We ran HSEsol on a two-dimensional (2D) nanosheet of AsBrZr (P3m1) (1-layer-thick film) (remark: doubtful) and found that its electron affinity χ is 3.4 eV. When Al3Si (P63/mmc) is calculated with TPSS, the DOS within ~0.4 eV of E$_F$ is 0.438 states/eV per atom. When a slab cut parallel to the (110) plane of INa (approximately 11 Å thick) is calculated with PBEsol+D3(BJ), the VBM depth below vacuum is 5.4 eV. We ran PBEsol on the $\mathrm{V_{Si}}^{0}$ defect (site 3 of 4) in ordered Si$_{0.5}$Ge$_{0.125}$Sn$_{0.375}$ (R3m) (periodic cell with 32 atoms) and found that its DOS within ~0.4 eV of E$_F$ is 0.182 states/eV per atom. We ran vdW-DF-C09 on O$_4$TaTi (010) (Cmmm) (10.2-Å-thick slab) and found that its WF is 4.3 eV. When rocksalt BrRb (001) (17.0-Å-thick slab) is calculated with PBEsol, the VBM depth below vacuum is 5.9 eV. We ran GFN1-xTB (tight binding) on AlAs$_3$GaIn (P1) and found that its cell volume per atom is 23 Å^3/atom. When ordered W$_{0.5}$Mo$_{0.5}$Si$_2$ (Cmme) is calculated with PBEsol (remark: without LO-TO splitting), the top zone-centre optical mode is 443 cm^-1. We ran HSE06 on a sheet of Be2PI (R3m) (2 layers) (remark: doubtful) and found that its electron affinity χ is 4.4 eV. When the $\mathrm{V_{Al}}^{0}$ defect (site 1 of 5) in Al$_5$InN$_6$ (Cm) (periodic cell with 36 atoms) is calculated with PBEsol, the M$_{tot}$ per cell is 3.001 Bohr magnetons and the maximum local spin moment is 0.407 Bohr magnetons. When the $\mathrm{N_{O}}$ defect (3-fold site) in sodalite-type Al$_6$Ca$_4$O$_{13}$ (x_N = 3.85%) is calculated with PBE0@PBE, the calculated gap between the highest occupied and lowest unoccupied levels is 3.969 eV, the M$_{tot}$ per cell is 1 Bohr magnetons and the maximum local spin moment is 0.279 Bohr magnetons. When Ge6SeTe5 (Cm) is calculated with WC, the calculated largest energy gap near the Fermi level is 0.249 eV and the calculated gap between the highest occupied and lowest unoccupied levels is 0.249 eV. We ran GFN1-xTB (tight binding) on ordered AlP$_{0.25}$As$_{0.75}$ (Amm2) and found that its transverse sound velocity v$_t$ of the polycrystalline aggregate is 2.945 km s⁻¹ and its θ$_D$ from the mean sound velocity is 352.3 K. We ran LDA on HfZr2Se6 (C2/m) and found that its calculated bandgap energy is 0.0 eV. When CoNiCdGe (P4mm) is calculated with PBEsol, the DOS within ~0.2 eV of E$_F$ is 0.572 states/eV per atom, the average Fermi velocity is 3.699 10⁵ m/s, the G$_{VRH}$ is 57.80 GPa, the E$_{VRH}$ is 154.0 GPa, the stiffness matrix element C11 is 224.1 GPa and the stiffness matrix element C12 is 127.8 GPa. We ran PBE on a neutral Al interstitial in AuAlC2N4 (C2/m) (24-atom cell) and found that its maximum displacement of a host atom from its unrelaxed position is 0.845 angstrom. We ran HSE06@PBE on a two-dimensional (2D) nanosheet of Hf$_2$S$_6$Zr (C2/m) (2-layer slab) and found that its calculated minimum vertical band gap is 2.204 eV. When the $\mathrm{Ge_{P}}$ defect in ordered In$_{0.5}$Ga$_{0.5}$P$_{0.5}$As$_{0.5}$ (R3m) (1 of 7 replaced) is calculated with PBEsol+D3(BJ), the calculated gap between the highest occupied and lowest unoccupied levels is 0.000 eV. When the $\mathrm{Ga_{Ti}}$ defect in PtS$_4$Ti (P$\bar{3}$m1) (1 of 4 replaced) is calculated with PBE+D3(BJ), the DOS within ~0.4 eV of E$_F$ is 0.182 states/eV per atom. We ran SCAN on IrNiCu (P3m1) and found that its net magnetization is 0.3 Bohr magnetons per atom. When the $\mathrm{Zn_{Cu}}$ defect in lautite (AsCuS) (x_Zn = 12.5%) is calculated with r2SCAN, the DOS within ~0.4 eV of E$_F$ is 0.105 states/eV per atom. When ordered Ge$_{0.5}$Si$_{0.5}$O$_2$ (001) (P2$_1$/c) (7.0-Å-thick slab) is calculated with PBEsol+D3(BJ) (remark: doubtful: it includes the strain energy of another functional's geometry), the surface formation energy is 2.1 J m⁻². We ran MACE-MPA-0+D3(BJ) (machine-learned potential) on a sheet of tetradymite-type Sb2SeTe2 (R-3m) (1 layer) and found that its formation energy per atom is -0.1 eV/atom. We ran PBEsol on the $\mathrm{V_{Cd}}^{0}$ defect in As$_2$Cd$_2$Sr (P$\bar{3}$m1) (biaxially strained by +1.2% in the (0001) plane (ordered-cell indices), supercell of 30 atoms) and found that its average outward breathing displacement of the defect's nearest neighbours is 0.019 angstrom and its maximum displacement of a host atom from its unrelaxed position is 0.154 angstrom. When CuNiTiZn (110) (P4mm) (4.3-Å-thick slab) is calculated with PBE, the surface formation energy is 1.3 J m⁻². We ran GFN1-xTB (tight binding) on As$_3$Ga$_2$In (I$\bar{4}$m2) and found that its G$_{VRH}$ is 23.22 GPa, its E$_{VRH}$ is 61.79 GPa, its stiffness matrix element C11 is 97.66 GPa, its stiffness matrix element C12 is 35.17 GPa, its stiffness matrix element C13 is 49.69 GPa and its stiffness matrix element C33 is 83.02 GPa. When thortveitite-type O$_7$Si$_2$Y$_2$ (110) (5.4-Å-thick slab) is calculated with LDA, the VBM depth below vacuum is 6.3 eV. When As$_2$CaCoFe (100) (I$\bar{4}$m2) (5.8-Å-thick slab) is calculated with PW91 (remark: doubtful: the cell's symmetry or starting geometry may have kept it from a lower structure), the WF is 4.0 eV. When a sheet of InGaSSe (Cm) (1 layer) is calculated with HSE06@PBE, the calculated bandgap energy is 2.5 eV. We ran PBE on the $\mathrm{C_{Si}}^{0}$ defect (site 1 of 2) in CGe$_5$Si$_2$ (P3m1) (periodic cell with 32 atoms) and found that its DOS within ~0.4 eV of E$_F$ is 0.125 states/eV per atom. When O$_2$RbSc (11$\bar{2}$0) (R$\bar{3}$m) (8.0-Å-thick slab) is calculated with PET-MAD-S 1.6 (machine-learned potential), the surface formation energy is 0.9 J m⁻². When MoReS$_2$Te$_2$ (110) (Imm2) (10.2-Å-thick slab) is calculated with PBE, the VBM depth below vacuum is 4.6 eV.